First-principles data

* reaction Ti(N(CH3)2)2Cl2* → Ti(N(CH3)2)2Cl* + Cl* on Si-terminated C54-TiSi2(111) precovered with 5.1 I per nm², 1.36 nm² surface supercell: harmonic transition-state theory on rev-vdW-DF2 (remark: this method missed its lab check on clean surfaces' barriers; the barrier may be too high, as the path starts above the reactants' lowest state; the layer rearranges into a higher form than its reference, and a lower one may exist; any barrier to entering the layer is left out; may be too fast, as any rise to the separated fragments isn't counted) log10 of the reactive sticking probability at 300 °C, assuming no blocking by the layer -4.2
* N₂H₄* dissociation to NH₂NH* and H* on Rh(111) with 1.9 preadsorbed methylcyclopentadienyl groups per nm², 1.57 nm² surface supercell: harmonic transition-state theory on RPBE//rev-vdW-DF2 (remark: any barrier to entering the layer is left out) log10 of the reactive sticking probability at 300 °C, assuming no blocking by the layer -9.8
* reaction Ru(dmbd)(CO)3* → Ru(CH3C(CH)C(CH2)CH3)(CO)3* + H* on Ru(10-15) precovered with 1.2 dmbd per nm², 1.69 nm² cell, dmbd: 2,3-dimethylbutadiene: harmonic transition-state theory on optB88-vdW//rev-vdW-DF2 (remark: the same calculation in rev-vdW-DF2 missed its lab check on clean surfaces' barriers; may be too fast, as any rise to the separated fragments isn't counted) log10 of the reactive sticking probability at 300 °C, assuming no blocking by the layer 0.0
* the reaction Ta(CH3)3Cl2* → Ta(CH2)(CH3)2Cl2* + H* on Al-terminated Al3Ta(110) precovered with 3.6 CH3CH(CH2)CH3 per nm², 1.4 nm² cell: harmonic transition-state theory on RPBE//rev-vdW-DF2 (remark: the layer rearranges into a higher form than its reference, and a lower one may exist; may be too fast, as any rise to the separated fragments isn't counted) log10 of the reactive sticking probability at 300 °C, assuming no blocking by the layer -38.9
* reaction Si3H8* → SiH3SiH2* + SiH3* on Ni-terminated δ-Ni2Si(100) (axes b < a < c) precovered with 5.7 Cl per nm², 1.05 nm² surface supercell: harmonic transition-state theory on RPBE//rev-vdW-DF2 (remark: only an estimate, as no saddle converged) log10 of the reactive sticking probability at 300 °C, assuming no blocking by the layer -13.9
* chd* → cyclo[CH₂CHCHCHCHCH]* + H* over molybdenum (110) precovered with 3.6 N(CH₃)₂ adsorbates per nm², 1.12 nm² cell, chd: 1,3-cyclohexadiene: harmonic transition-state theory on RPBE//rev-vdW-DF2 (remark: the layer rearranges into a higher form than its reference, and a lower one may exist; any barrier to entering the layer is left out; may be too fast, as any rise to the separated fragments isn't counted) log10 of the reactive sticking probability at 300 °C, assuming no blocking by the layer -19.0
* the reaction Si3H8* → SiH3SiH2SiH2* + H* on Si-terminated IrSi(011) (axes b < a < c) precovered with 2.5 CH2CHCH2 per nm², 1.57 nm² cell: harmonic transition-state theory on rev-vdW-DF2 (remark: this method missed its lab check on clean surfaces' barriers; the saddle has no imaginary mode on a rigid slab; the layer rearranges into a higher form than its reference, and a lower one may exist; any barrier to entering the layer is left out; the saddle is mainly another motion than the bond's breaking) log10 of the reactive sticking probability at 300 °C, assuming no blocking by the layer -5.3
* H loss from SiH₂Cl₂* to give SiHCl₂* and H* on the Si-terminated (112) facet of tetragonal-phase WSi₂ already carrying 12.9 O adatoms per nm², 1.24 nm² surface supercell: harmonic transition-state theory on r²SCAN+rVV10//rev-vdW-DF2 (remark: the same calculation in rev-vdW-DF2 missed its lab check on clean surfaces' barriers; the barrier may be too high, as the path starts above the reactants' lowest state; the surface itself rearranges; the layer rearranges into a higher form than its reference, and a lower one may exist; may include a further rebuilding of the surface) log10 of the reactive sticking probability at 300 °C, assuming no blocking by the layer -16.9
* Si₂H₆* → SiH₃SiH₂* + H* step on Si-terminated Mo₃Si(110) at a N(CH₃)₂ precoverage of 3.7 nm⁻², 1.35 nm² surface supercell: harmonic transition-state theory on r²SCAN+rVV10//rev-vdW-DF2 (remark: the same calculation in rev-vdW-DF2 missed its lab check on clean surfaces' barriers; the saddle has no imaginary mode on a rigid slab; the layer rearranges into a higher form than its reference, and a lower one may exist; the search may have missed a lower arrangement of the layer) log10 of the reactive sticking probability at 300 °C, assuming no blocking by the layer 0.0
* the reaction SiH4* → SiH3* + H* on Si-terminated NiSi2(111) precovered with 5.2 CH2CHCH2 per nm², 1.15 nm² cell: harmonic transition-state theory on RPBE//rev-vdW-DF2 (remark: the layer has a lower arrangement that the search missed; the surface itself rearranges; the search may have missed a lower arrangement of the layer) log10 of the reactive sticking probability at 300 °C, assuming no blocking by the layer -20.8
* SiCl₄* → SiCl₃* + Cl* on Ni/Si-terminated NiSi(111) with 1.3 iPr-amd per nm², 1.54 nm² cell, iPr-amd: N,N'-diisopropylacetamidinate: harmonic transition-state theory on RPBE//rev-vdW-DF2 (remark: DFT didn't follow the whole path; may be too fast, as any rise to the separated fragments isn't counted) log10 of the reactive sticking probability at 300 °C, assuming no blocking by the layer -19.1
* the reaction IrCp(CO)2* → IrCp(CO)* + CO* on Ir(111) precovered with 3.7 NH per nm², 1.61 nm² cell: harmonic transition-state theory on r²SCAN+rVV10//rev-vdW-DF2 (remark: the same calculation in rev-vdW-DF2 missed its lab check on clean surfaces' barriers; the layer has a lower arrangement that the search missed; the search may have missed a lower arrangement of the layer; may be too fast, as any rise to the separated fragments isn't counted) log10 of the reactive sticking probability at 300 °C, assuming no blocking by the layer 0.0
* splitting of surface-bound NbBr₅ into adsorbed NbBr₄ and one bromine adatom on the silicon-terminated (101̄2) face of NbSi₂ precovered with 7.8 chlorine atoms per square nanometer, 1.53 nm² surface supercell: harmonic transition-state theory on RPBE//rev-vdW-DF2 (remark: the layer has a lower arrangement that the search missed; the surface itself rearranges; the layer rearranges into a higher form than its reference, and a lower one may exist; any barrier to entering the layer is left out; may be too fast, as any rise to the separated fragments isn't counted) log10 of the reactive sticking probability at 300 °C, assuming no blocking by the layer -21.2
* Cl loss from SiHCl₃* to give SiHCl₂* and Cl* on the Si-terminated (112) facet of tetragonal-phase MoSi₂ already carrying 14.5 F adatoms per nm², 1.24 nm² surface supercell: harmonic transition-state theory on optB88-vdW//rev-vdW-DF2 (remark: the same calculation in rev-vdW-DF2 missed its lab check on clean surfaces' barriers; the layer has a lower arrangement that the search missed; the surface itself rearranges; the layer rearranges into a higher form than its reference, and a lower one may exist; may include a further rebuilding of the surface) log10 of the reactive sticking probability at 300 °C, assuming no blocking by the layer -27.0
* surface reaction Co(CO)₄(ads) → Co(CO)₃(ads) + CO(ads) on Al/Co-terminated CoAl(110) with preadsorbed Co at a coverage of 17.6 nm⁻², 0.91 nm² surface supercell: harmonic transition-state theory on optB88-vdW//rev-vdW-DF2 (remark: the same calculation in rev-vdW-DF2 missed its lab check on clean surfaces' barriers; may be too fast, as any rise to the separated fragments isn't counted) log10 of the reactive sticking coefficient at 300 °C 0.0
* reaction Ni(iPr-dad)2* → Ni(CH3CH(CH3)NCHCHNC(CH3)CH3)(iPr-dad)* + H* on Ni(111), iPr-dad: 1,4-diisopropyl-1,4-diazabutadiene: harmonic transition-state theory on RPBE//rev-vdW-DF2 (remark: the barrier may be far too high, as the path may not begin at the reactant's lowest pose) log10 of the reactive sticking coefficient at 300 °C -24.8
* the reaction Al(C2H5)3* → Al(C2H5)2* + C2H5* on Al-terminated Al3Ti(110) precovered with 17.1 Al per nm², 1.4 nm² cell: harmonic transition-state theory on RPBE//rev-vdW-DF2 (remark: the surface itself rearranges; may be too fast, as any rise to the separated fragments isn't counted) log10 of the reactive sticking coefficient at 300 °C -8.3